{"compound": "RhPt2Al2", "space_group": "Cmmm", "method": "MGGAC", "electronic density of states near the Fermi level (within about 0.4 eV) [states/eV per atom]": 0.240}